Simulation summary

crystal  theory  remark  relative stability of substitutional S (energy above the lowest-energy S state there) [eV]  ΔE<sub>int</sub> for S (interstitial or interstitialcy, relative to the most stable S state there) [eV]
grain boundary diffusion of S along the Σ5 (310)[001] symmetric tilt grain boundary in fcc Ir  RPBE  the same calculation in r2SCAN missed its lab check  0.44  0.00